According to WC, tin dioxide (Fddd) (remark: doubtful: it includes the strain energy of another functional's geometry) has a formation energy per atom of -1.3 eV/atom. Measurements on SnO2 (tetragonal, P42/mnm) find a formation enthalpy of -577.63 kJ/mol (298 K).
At the PBE+D3(BJ) level, BiP2 (P21/m) shows a V/N of 21 Å3/atom.
According to PBE+D3(BJ), SnS2 (Fd-3m) has a structural energy difference relative to the P63mc form of 4.48 meV atom⁻¹.
According to revTPSS, TiCoNiSi3 (R3m) (-2% (0001) biaxial strain) has a density of states within about 0.2 eV of the Fermi energy of 0.418 states/eV per atom.